DFT results

At the rev-vdW-DF2 level, the reaction MoO2Br2* → MoOBr2* + O* on Mo(110) precovered with 3.6 C2H5 per nm² (1.12 nm² cell) (remark: this method missed its lab check on clean surfaces' barriers; the layer rearranges into a higher form than its reference, and a lower one may exist) shows an activation energy from the adsorbed reactant of 0.11 eV.

At the RPBE//rev-vdW-DF2 level, the reaction Ru(tmm)(CO)3* → Ru(CH2C(CH)CH2)(CO)3* + H* on Ru(10-15) precovered with 8.9 NH per nm² (1.69 nm² cell, tmm: trimethylenemethane) (remark: the reactant is unbound in this method, so this means little) shows an activation energy from the adsorbed reactant of 1.15 eV.

According to RPBE//rev-vdW-DF2, the reaction Sc(Me-amd)3* → Sc(CH3NC(CH3)NCH2)(Me-amd)2* + H* on Al/Sc-terminated Al3Sc(111) precovered with 6.9 CH3 per nm² (2.03 nm² cell, Me-amd: N,N'-dimethylacetamidinate) (remark: the reactant is unbound in this method, so this means little) has an activation energy from the adsorbed reactant of 1.79 eV.

According to r2SCAN+rVV10//rev-vdW-DF2, the surface reaction in which Ir(chd)* splits into Ir(cyclo[CH$_2$CHCHCHCHCH])* and H* on an Ir(211) slab (chd: 1,3-cyclohexadiene) (remark: the same calculation in rev-vdW-DF2 missed its lab check; the barrier may be far too high, as the path may not begin at the reactant's lowest pose) has an activation energy from the adsorbed reactant of 0.31 eV.

According to rev-vdW-DF2, the reaction Co(iPr-dad)* → Co(CH3CH(CH3)NCHCNCH(CH3)CH3)* + H* on Co/Si-terminated CoSi2(110) (iPr-dad: 1,4-diisopropyl-1,4-diazabutadiene) (remark: this method missed its lab check; the barrier may be too low, as DFT didn't follow the whole path; the barrier may be far too high, as the path may not begin at the reactant's lowest pose) has an activation energy from the adsorbed reactant of 0.81 eV.

At the r2SCAN+rVV10//rev-vdW-DF2 level, H$_2$O$_2$* → 2 OH* on CH$_2$CHCH$_2$-precovered Rh(111) (3.0 CH$_2$CHCH$_2$/nm²) (slab cell with a surface area of 1.01 nm²) (remark: the same calculation in rev-vdW-DF2 missed its lab check on clean surfaces' barriers; the slab's lower magnetic state isn't used) shows an activation energy from the adsorbed reactant of 0.10 eV and an E$_{TS}$ − E(separately adsorbed products) of 3.17 eV.

At the r2SCAN+rVV10//rev-vdW-DF2 level, CHOH_ads → HCO_ads + H_ads on aluminum-terminated Ni$_2$Al$_3$(10$\bar{1}$1) (remark: the same calculation in rev-vdW-DF2 missed its lab check) shows an activation energy from the adsorbed reactant of 0.71 eV.

At the rev-vdW-DF2 level, the elementary step Si$_3$H$_8$* → SiH$_3$SiH$_2$* + SiH$_3$* on NiSi(111) (Ni/Si termination) precovered with 1.9 acetylacetonate per nm² (1.54 nm² cell, acac: acetylacetonate) (remark: this method missed its lab check on clean surfaces' barriers; an adsorbed state may be short-lived; the surface itself rearranges; only an estimate, as no saddle converged) shows an activation energy from the adsorbed reactant of 0.72 eV.

According to optB88-vdW//rev-vdW-DF2, SiH$_4$* → SiH$_3$* + H* on Ru/Si-terminated CsCl-type RuSi(110) with 13.4 O/nm² preadsorbed (slab cell with a surface area of 0.97 nm²) (remark: the same calculation in rev-vdW-DF2 missed its lab check on clean surfaces' barriers; the surface itself rearranges; the layer rearranges into a lower form than its reference; it may split as it lands; the layer has a lower arrangement that the search missed; counts from the reactant's rearranged layer; the top may be too high, as its layer is in a higher form than the reactant's; may include a further rebuilding of the surface; DFT didn't follow the whole path; an earlier saddle may be higher) has an activation energy from the adsorbed reactant of 0.67 eV.

At the RPBE//rev-vdW-DF2 level, dissociation of adsorbed cyclo[CH(SiI$_3$)CHCHCHCH] into adsorbed Cp and adsorbed SiI$_3$ on Si/Ti-terminated C54 TiSi$_2$(131), with axes a < b < c (remark: it probably has a faster way to split) shows an activation energy from the adsorbed reactant of 0.02 eV and an apparent activation energy relative to the gas-phase reactant of -0.47 eV.

At the RPBE//rev-vdW-DF2 level, the reaction CuH* → Cu* + H* on Al/Cu-terminated η2-CuAl(001) (axes b < c < a) shows an activation energy from the adsorbed reactant of 1.05 eV.

At the optB88-vdW//rev-vdW-DF2 level, the reaction Ru(tmm)(CO)3* → Ru(tmm)(CO)2* + CO* on Al-terminated RuAl(100) precovered with 16.1 H per nm² (1.61 nm² cell, tmm: trimethylenemethane) (remark: the same calculation in rev-vdW-DF2 missed its lab check on clean surfaces' barriers) shows an activation energy from the adsorbed reactant of 0.15 eV, an apparent activation energy relative to the gas-phase reactant of -2.03 eV and a TS energy shift, covered minus clean surface, gas-referenced of -0.78 eV.